SnSiO4 [P2, no. 3], +1.2% biaxial strain parallel to (100) by vdW-DF-cx -> orientationally averaged effective hole mass (harmonic average) 4.308 m₀
Mg2TiGeO6 [R3, no. 146], +1.6% biaxial strain parallel to (0001) by PBE (remark: doubtful) -> orientationally averaged effective hole mass (harmonic average) 1.242 m₀
Ga3As3H2, sheet by PBE -> orientationally averaged effective hole mass (harmonic average) 0.141 m₀
GaSbTe3 [Cc, no. 9] by PBE (remark: doubtful) -> orientationally averaged effective hole mass (harmonic average) 0.900 m₀